PdMnAs (P-62m) / r2SCAN / lead of the lowest order, collinear or not, over parallel spins 0.0 meV per magnetic atom